formula & space group & theory & ρ(300 K) for 8 nm × 8 nm wire [μΩ-cm] \\
\hline
rock-salt YP & - & PBEsol & 66.7 \\
La2IrI & P63/mmc & PBEsol & 66.9 \\
Sc3Ir3SiP2 & P-62m & PBEsol & 20.4 \\
TaWB2 & Amm2 & PBEsol & 19.6 \\
BaIn2Al2 & I4/mmm & PBEsol & 42.6 \\
LaZn2Al2 & I4/mmm & PBEsol & 32.4 \\
Rh2CdIn & Fm-3m & PBEsol & 24.3 \\
LiCu2P2 & I4/mmm & PBEsol & 26.7 \\